| Formula | Symmetry | Theory | Remark | Mixing enthalpy with respect to P6/mmm CaPt3Al2 and P6/mmm CaPd3Al2 [meV/atom] |
|---|---|---|---|---|
| Al4Pt3Pd3Ca2 | Cmmm, no. 65 | SevenNet-0 (machine-learned potential) | doubtful: the cell and its end members may not have kept one structure | -11.85 |